| Formula | Symmetry | Case | Theory | Remark | Result |
|---|---|---|---|---|---|
| Na2ZnHfSeS3 | Cm | - | LDA | doubtful: it includes the strain energy of another functional's geometry | formation enthalpy -1.13 eV atom⁻¹ |
| SnBa3Te4 | Pm-3m | - | PBEsol | - | θ_D from the mean sound velocity 172.9 K |
| In6NP5 | P3m1 | - | PBEsol | - | formation enthalpy -0.08 eV atom⁻¹ |
| HfTaMoRu | P4mm | - | SevenNet-l3i5 (machine-learned potential) | - | K_0 180 GPa |
| Mn4STe3 | R3m | - | PBEsol | not the ground state | DOS within ~0.2 eV of E_F 0.648 states/eV per atom; near-E_F spin polarization -41.53 %; maximum local spin moment 4.314 Bohr magnetons |
| CaBaO2 | P4/mmm | - | evGW0@r2SCAN | - | calculated lowest direct band-gap energy E_dir 4.325 eV |
| InAlSi2O7 | C2 | - | MACE-MPA-0 (machine-learned potential) | - | formation enthalpy -2.70 eV atom⁻¹ |
| In2CdSiO6 | R3 | (0001) plane strained biaxially by +2.25% | r2SCAN+D4 | - | volume per atom 11.6 A^3/atom |
| Ti3Pt3Ge2Pb | I-4m2 | - | r²SCAN | - | volume per atom 18.6 A^3/atom |
| PbLu2I2 | R-3m | (0001) plane strained biaxially by -0.75% | rVV10 | without LO-TO splitting | highest phonon wavenumber at q = 0 (without LO–TO splitting) 134 1/cm |
| Na2MgH4 | I4/mmm | - | HSE06 | - | calculated energy gap 4.54 eV |
| AgTi3 | Pm-3n | -3% biaxial strain parallel to (001), zero out-of-plane strain | r²SCAN | - | lowest zone-center optical phonon frequency (negative if imaginary) 127.9 1/cm |
| SrAgGa3 | I4mm | - | optB88-vdW | doubtful: it includes the strain energy of another functional's geometry | formation enthalpy -0.41 eV atom⁻¹ |
| Pb5SnS5Se | P3m1 | +2.4% biaxial strain in the (0001) plane | r²SCAN | without LO-TO splitting | highest phonon wavenumber at q = 0 (without LO–TO splitting) 226 1/cm |
| Al2GaBAs4 | R3m | - | PBEsol+D3(BJ) | doubtful: the gap is so narrow that the bands may be inverted | directionally averaged hole effective mass (harmonic mean) 0.144 m₀ |
| Zn4Mg3Se7 | R3 | - | HSE06 | - | ρ 4.293 g/cm³; average distance from each atom to its closest neighbor 2.492 angstrom; a 10.87 angstrom; lattice constant c 10.07 angstrom; average Mg-site bond length (4 nearest neighbors) 2.567 angstrom |